First-principles data

Si(100)-(2×1) with the dangling bond of every dimer atom saturated by one Cl, C atom (in C13H17HfO; bonded to 3 H and C; one of 2 alike) of reacted Hf(MeCp)2Me(OMe) (split into C13H17ClHfO (with Cl from the slab, with no bond to the surface) and CH3 (on Si)), at a coverage of 0.42/nm² | r2SCAN on r2SCAN+rVV10 geometries (remark: other products may be lower) | net Bader charge of the carbon atom in the ground state 0.13 e | Bader charge of C with the core hole (hole charge included) -1.10 e | Bader electron gain ΔN of the adsorbate in response to core ionization (overestimates the transferred charge) 0.06 | initial-state C 1s CLS range over like atoms (max − min) 0.18 eV
pristine Ru(0001), C atom (bonded to 2 H and 2 C; one of 2 alike) of intact adsorbed (benzene)(1,3-cyclohexadiene)ruthenium, at a coverage of 0.99/nm² | r2SCAN on r2SCAN+rVV10 geometries (remark: partly dissociated, with a bond stretched by over 18%; the hole is probably overscreened in this small cell; a charge-transfer final state, so the main line may lie higher) | Bader charge of C with the core hole (hole charge included) -1.04 e | Bader electron gain ΔN of the adsorbate in response to core ionization (overestimates the transferred charge) 0.83
bare (010) β-Ga2O3, C atom (in CH3AlCl; bonded to 3 H and Al) of reacted AlMe2Cl (split into CH3AlCl (on Ga and O) and CH3 (on Ga)), at a coverage of 0.73/nm² | r2SCAN on r2SCAN+rVV10 geometries (remark: the surface is metastable, as it has a lower form; other products may be lower) | net Bader charge of the carbon atom in the ground state -0.78 e | Bader charge of C with the core hole (hole charge included) -1.40 e | Bader electron gain ΔN of the adsorbate in response to core ionization (overestimates the transferred charge) 0.13
pristine Mo(110), C atom (bonded to 3 H and C, and to Mo of the surface) of intact adsorbed Ta(NtBu)(NEt2)3, at a coverage of 0.65/nm² | r2SCAN on r2SCAN+rVV10 geometries | net Bader charge of the carbon atom in the ground state -0.12 e | Bader charge of C with the core hole (hole charge included) -1.18 e | Bader electron gain ΔN of the adsorbate in response to core ionization (overestimates the transferred charge) 0.60
bare Cu(111), C atom (bonded to O and 3 C) of intact adsorbed tBuOH, coverage 1.14 per nm² | r2SCAN on r2SCAN+rVV10 geometries | net Bader charge of the carbon atom in the ground state 0.46 e
clean monoclinic ZrO2(001) surface, C atom (in C3H9Si; bonded to 3 H and Si; one of 3 alike) of reacted SiMe3Cl (split into C3H9Si (on O) and Cl (on Zr)), at a coverage of 0.93/nm² | r2SCAN on r2SCAN+rVV10 geometries (remark: the surface is metastable, as it has a lower form; other products may be lower) | net Bader charge of the carbon atom in the ground state -0.70 e | Bader charge of C with the core hole (hole charge included) -1.43 e | Bader electron gain ΔN of the adsorbate in response to core ionization (overestimates the transferred charge) 0.11 | initial-state C 1s CLS range over like atoms (max − min) 0.23 eV
clean TiN(100), C atom (bonded to 3 H and Al) of intact adsorbed AlMeCl2, at a coverage of 0.86/nm² | r2SCAN on r2SCAN+rVV10 geometries | net Bader charge of the carbon atom in the ground state -0.74 e | Bader charge of C with the core hole (hole charge included) -1.44 e | Bader electron gain ΔN of the adsorbate in response to core ionization (overestimates the transferred charge) 0.40
4H-SiC (11-20), clean, surface C atom (bonded to H and 3 Si; level with the adsorbate-free surface's top heavy atom) beside reacted H2S (split into SH (on Si) and H (on C)), at a coverage of 0.93/nm² | r2SCAN on r2SCAN+rVV10 geometries (remark: other products may be lower) | net Bader charge of the carbon atom in the ground state -2.10 e | Bader charge of C with the core hole (hole charge included) -2.05 e
amorphous HfO2 with 6.7 F per nm², C atom (bonded to 3 H and Ga, and to Hf of the surface) of intact adsorbed GaMe3, coverage 0.84 per nm² | r2SCAN on r2SCAN+rVV10 geometries (remark: one small patch, and a learned potential made the glass; the surface is metastable, as it has a lower form) | net Bader charge of the carbon atom in the ground state -0.49 e | Bader charge of C with the core hole (hole charge included) -1.24 e | Bader electron gain ΔN of the adsorbate in response to core ionization (overestimates the transferred charge) 0.15
fluorinated wurtzite ZnO(10-10) (F coverage 11.9 nm⁻²), C atom (bonded to 3 H and Si; one of 3 alike) of intact adsorbed SiMe3(NMe2), at a coverage of 0.75/nm² | r2SCAN on r2SCAN+rVV10 geometries (remark: the surface is metastable, as it has a lower form; a bond of the surface opens) | net Bader charge of the carbon atom in the ground state -0.73 e | Bader charge of C with the core hole (hole charge included) -1.42 e | Bader electron gain ΔN of the adsorbate in response to core ionization (overestimates the transferred charge) 0.06 | initial-state C 1s CLS range over like atoms (max − min) 0.33 eV
bare (0001) β-Si3N4, C atom (bonded to O and Mo; C-O 1.13 Å, C-Mo 2.14 Å) of intact adsorbed Mo(CO)6, at a coverage of 0.67/nm² | r2SCAN on r2SCAN+rVV10 geometries (remark: the surface is metastable, as it has a lower form; at best metastable, as a reacted form is lower) | net Bader charge of the carbon atom in the ground state 1.04 e
bare MgO(100), C atom (bonded to O and 2 C) of intact adsorbed hexafluoroacetylacetone (enol), coverage 0.71 per nm² | r2SCAN on r2SCAN+rVV10 geometries (remark: at best metastable, as a reacted form is lower; a bond of the surface opens) | net Bader charge of the carbon atom in the ground state 0.78 e
clean GaN(10-10), C atom (bonded to H, N and 2 C; one of 2 alike) of intact adsorbed SiH3(NiPr2), at a coverage of 1.01/nm² | r2SCAN on r2SCAN+rVV10 geometries (remark: at best metastable, as a reacted form is lower) | net Bader charge of the carbon atom in the ground state 0.34 e | Bader charge of C with the core hole (hole charge included) -0.75 e | Bader electron gain ΔN of the adsorbate in response to core ionization (overestimates the transferred charge) 0.16 | initial-state C 1s CLS range over like atoms (max − min) 0.07 eV
bare θ-TaN(0001), ending in Ta, C atom (in CH2O; bonded to H and O, and to 3 Ta of the surface) of reacted HCOOH (split into CH2O (on Ta) and O (on Ta)), coverage 1.12 per nm² | r2SCAN on r2SCAN+rVV10 geometries (remark: the surface is metastable, as it has a lower form; other products may be lower) | net Bader charge of the carbon atom in the ground state -0.41 e | Bader charge of C with the core hole (hole charge included) -0.87 e | Bader electron gain ΔN of the adsorbate in response to core ionization (overestimates the transferred charge) 0.83
Nb2N (P-31m), interstitial C, another low site, C takes a site of N and pushes that atom out, C next to 6 Nb and 1 N, host N displaced off the lattice sites, 0.14 Å from the nearest ideal N site | r2SCAN | partial charge on carbon from Bader analysis -1.80 e | volume of the C atom's Bader basin 10.4 Å³
pristine Ta(110), C atom (in CH3; bonded to 3 H, and to 3 Ta of the surface; one of 2 alike) of reacted GaMe3 (split into CH3Ga (on Ta) and 2 × CH3 (on Ta)), at a coverage of 0.81/nm² | r2SCAN on r2SCAN+rVV10 geometries (remark: other products may be lower) | net Bader charge of the carbon atom in the ground state -0.73 e | Bader charge of C with the core hole (hole charge included) -1.34 e | Bader electron gain ΔN of the adsorbate in response to core ionization (overestimates the transferred charge) 0.59 | initial-state C 1s CLS range over like atoms (max − min) 0.06 eV